First-principles data

Calculations on K2Be2AsSb (P-6m2, hexagonal) with SCAN yield a calculated VBM–CBM gap of 0.76 eV. Calculations on Tb2MnS4 (Cmc21, orthorhombic) with PBE yield a cell length a of 3.809 angstrom, a lattice constant b of 12.36 angstrom and a cell parameter along the c axis of 12.88 angstrom. With PBE+D3(BJ), we obtain for NbS2 (P-3m1, trigonal) (cell parameters taken from PtS2) a C13 of 107.1 GPa, a C33 of 180.9 GPa and a C44 of 85.38 GPa. Calculations on Tl4AgInH8 (Cmmm, orthorhombic) with r2SCAN+rVV10 (remark: doubtful: it includes the strain energy of another functional's geometry) yield a formation energy of 0.44 eV/atom.